* the reaction CHNH* → CNH* + H* on Si/Ti-terminated C54-TiSi2(131) (axes a < b < c): optB88-vdW//rev-vdW-DF2 (remark: not checked against measurements) reaction energy with each species adsorbed separately 0.42 eV
* BO* + * → B* + O* on Rh(111), with * a surface site: rev-vdW-DF2 (remark: not checked against measurements) reaction energy with each species adsorbed separately 1.04 eV
* elementary step CH2CCC* → CH2C* + C2* on CoSi(100) with mixed Co/Si termination: rev-vdW-DF2 (remark: not checked against measurements) reaction energy with each species adsorbed separately 0.65 eV
* reaction Mo((CH3)3CN)* → Mo(CH3C(CH2)(CH3)N)* + H* on Mo(111): rev-vdW-DF2 (remark: this method puts whole depositions too far uphill) reaction energy with each species adsorbed separately -0.09 eV